compound	symmetry	case	functional	remark	result
Co4 Rh5 Zn1	P4/mmm	+2% [100] uniaxial strain	GGA-PBEsol	-	DOS within ~0.2 eV of EF 1.513 states/eV per atom; near-EF spin polarization -1.84 %; maximum site-projected spin moment 1.632 μB; energy difference ΔE with respect to the unstrained lattice 3.575 meV/atom; uniaxial stress σ (positive in tension) 4.821 GPa
Mn2Pd3Ni5	P4/mmm	-	MACE-MPA-0 (machine-learned potential)	-	ΔHf -0.01 eV/atom
Tl4MoS4	P-43m	-	LDA	doubtful	maximum site-projected spin moment 0.000 μB
Gd2CN2O2	P-3m1	-	DD-RSH-CAM	-	maximum site-projected spin moment 6.981 μB
As2 Te1 Zn1	R3m	-	v2-sregTM	doubtful	average electron effective mass 0.35 m_e
Al1 Ca3 N1 Sb2	Immm	-	MS1	-	calculated bandgap energy 0.00 eV
Ni1 Se4 Y5	I4/m	-	r2SCAN+rVV10	-	atomic volume 23.5 Å3/atom
aluminum tetraoxycarbide	Cmc21	strained +6.75% in shear between [010] and [100]	HSE	-	average electron effective mass 0.39 m_e
CdHgZn4S6	P3m1	-	MACE-MPA-0+D3(BJ) (machine-learned potential)	-	elastic constant C44 14.81 GPa; Poisson's ratio νH in the Hill approximation 0.362; vL (polycrystal) 4.404 km s⁻¹; transverse elastic wave velocity in the polycrystal 2.048 km s⁻¹; θD^el 247.3 K
C6H6IP	P21/m	-0.8% [010] uniaxial strain	optB88-vdW	-	atomic volume 12.8 Å3/atom
Cl2 F3 I1 Si1	Cmce	P = 1 GPa	HSE06+D3(BJ)	-	calculated bandgap energy 3.44 eV
Mo15 Se19 Sn2	R-3c	ε_biax = -2% in the (0001) plane	r²SCAN	-	strain perpendicular to the (0001) plane 2.178 %